First-principles data

PET-OMAD-S (machine-learned potential) run on SrAu10Zn2 in P-1, no. 2, neutral Au self-interstitial (Au_i), 26-atom cell, from the pure elements finished: formation energy E_f = 1.81 eV
r2SCAN run on AgSn2Sb3 in Cc, no. 9, neutral antisite Ag on the Sn sublattice (AgSn) (site 2 of 2), 36-atom cell, from the pure elements finished: formation energy E_f = 0.86 eV